Calculated properties

TaP [I41md] by r2SCAN+SOC => elastic stiffness constant C44 120.3 GPa, VRH Poisson's ratio 0.254, aggregate compressional wave velocity VP 5.833 km s⁻¹, polycrystalline shear wave velocity 3.348 km s⁻¹, Debye characteristic temperature from elastic data 441.5 K
silver lead pyrophosphate [P-1, #2], -3% uniaxial strain along [100] by DFT-PBEsol => d_max from O to its first coordination shell 1.635 angstrom
Zn3CdMg2O6 [P3m1, #156] by HSE06@PBE => theoretical band gap Eg 1.92 eV
GaAlP2 [R3m], on the lattice of GaAlAs2 by DFT-PBE (remark: without LO-TO splitting) => highest Γ-point phonon frequency 362 1/cm
Ni2HgAs2O8 [Fddd, #70] by PBE+U => mean atomic volume 13.4 Å^3/atom
Ru2SrBaO6 [Imm2, #44] by DFT-PBE (remark: doubtful: it includes the strain energy of another functional's geometry) => ΔHf -1.71 eV atom⁻¹
Rb2HfCl6 [Fm-3m], on the lattice of Cs2HfCl6 by DFT-PBE => VRH Poisson's ratio 0.248, aggregate compressional wave velocity VP 1.830 km s⁻¹, polycrystalline shear wave velocity 1.059 km s⁻¹, Debye characteristic temperature from elastic data 107.7 K
GeSi3O8 [Cmmm], +1.6% biaxial strain in the (001) plane by DFT-PBEsol => frequency of the lowest Γ-point optical mode (negative values denote imaginary frequencies) 206.9 1/cm, orientationally averaged electronic relative permittivity εr,∞ 3.695, isotropically averaged refractive index n(λ → ∞) 1.922
InScLa2O6 [P2_1/c, #14] by DFT-PBEsol (remark: doubtful) => effective mass of electrons 0.88 m_e
strontium aluminum niobate [P4/mmm, #123], -1.6% biaxial strain in the (001) plane by PBE0@PBE => theoretical minimum vertical band gap 3.818 eV
TlMnF3 [Pm-3m], +1.5% uniaxial strain along [001] by PET-OMat-S (machine-learned potential) => strain energy 0.831 meV atom⁻¹, longitudinal stress in uniaxial tension (+) or compression (−) 1.081 GPa
HfSnO4 [P-4m2] by HSE06@PBE => theoretical band gap Eg 3.16 eV
Mg2SSe [P3m1] by HSE06@PBE => theoretical band gap Eg 3.58 eV
Ti2Ag5F13 [C2/m, #12], +1.5% biaxial strain in the (001) plane, other dimensions held by DFT-PBE (remark: doubtful) => effective mass of electrons 1.02 m_e
tungsten disulphide [P6_3/mmc, #194], +3% uniaxial strain along [1-100] by DFT (LDA) => theoretical band gap Eg 0.78 eV [expt.: unstrained WS2 (layer-type, P63/mmc): band gap 1.35 eV]
CuInOTe [Pmm2, #25], at 2 GPa by RPBE+D3 => DOS near EF (about ±0.2 eV) 0.302 states/eV per atom, average electron speed at the Fermi level 4.004 10⁵ m/s
Ni2PtCoSi4 [Pm, #6], +2% biaxial strain in the (010) plane by DFT-PBEsol => DOS near EF (about ±0.4 eV) 0.308 states/eV per atom
AlB2-type hafnium diboride by rSCAN => theoretical band gap Eg 0.00 eV [expt.: band gap 0 eV (a metal, no gap)]
InCu3 [Pm-3m, #221], on the lattice of Cu3Ge by DFT-r2SCAN => theoretical band gap Eg 0.00 eV
Hf3Zr2N5 [C2/m] by LAK => theoretical band gap Eg 0.00 eV
Au6NiK4Ge2 [R-3m, #166] by DFT-PBE => mean atomic volume 26.4 Å^3/atom
AlInScN3 [P3m1, #156], +2% biaxial strain in the (0001) plane, other dimensions held by PET-OMat-S (machine-learned potential) => strain energy 12.63 meV atom⁻¹, average in-plane stress (tensile positive) 8.939 GPa
germanium monoselenide, freestanding sheet, -1% biaxial strain in its plane by PW91 => frequency of the lowest Γ-point optical mode (negative values denote imaginary frequencies) 72.28 1/cm
Al2CuNi [P4mm, #99] by DFT-PBE => cell length a 3.184 angstrom, unit-cell parameter c 5.202 angstrom, theoretical density 5.550 g/cm³, average nearest-neighbor distance ⟨dNN⟩ 2.483 angstrom
MoWO6 [Cmm2, #35], -3% uniaxial strain along [001] by HSE06@PBE => theoretical band gap Eg 3.17 eV
Ga2PSb [P-4m2, #115], +1.2% biaxial strain in the (001) plane by DFT-PBE => theoretical band gap Eg 0.00 eV
In8Te2Se5S, freestanding sheet, +3% uniaxial strain in its plane, at right angles to a shortest lattice vector by HSE06@PBE => theoretical band gap Eg 2.01 eV
NiPdGe2 [Pmn2_1, #31], +1.5% biaxial strain in the (001) plane, other dimensions held by DFT-PBEsol => DOS near EF (about ±0.2 eV) 0.280 states/eV per atom, strain energy 6.504 meV atom⁻¹, average in-plane stress (tensile positive) 4.693 GPa
zinc-blende gallium(III) nitride [F-43m, #216] by revPBE (remark: doubtful: it includes the strain energy of another functional's geometry) => energy relative to wurtzite 5.52 meV atom⁻¹
Li2TiWO6 [R3], -0.75% uniaxial strain along [0001] by PBEsol+U => theoretical band gap Eg 2.92 eV
Sn2NbSSe5, freestanding sheet, +2% biaxial strain in its plane by DFT-PBE => DOS near EF (about ±0.2 eV) 0.227 states/eV per atom, strain energy 6.615 meV atom⁻¹, average in-plane stress (tensile positive) 1.287 N/m
Cd3Mn3O8 [C2/m, #12], +1.5% uniaxial strain along [010] by DFT (LDA) (remark: doubtful) => DOS near EF (about ±0.4 eV) 0.220 states/eV per atom, spin polarisation in the vicinity of the Fermi level 48.53 %